Calculated properties

Q: What does HSE06 hybrid DFT give for the (11-20) surface of CoNiCu3 (space group R3m) (7.4 Å film)?
A: The computed electronic band gap is 0.0 eV.